Simulation summary

crystal, space group, case, theory, mean atomic volume [Å³ per atom]
MnCoAl, "P4/nmm, tetragonal", -, rMS-RPBEl, 11.5
ordered MgSe0.6Te0.4, "Imm2, orthorhombic", -, r²SCAN, 29.1
Li2MgSnSe4, "I-4, tetragonal", -, PET-OMAD-S (machine-learned potential), 25.4
Sr3Sc2O6, "I4/mmm, tetragonal", (001) in-plane biaxial strain of -1.2%, r2SCAN+rVV10, 14.6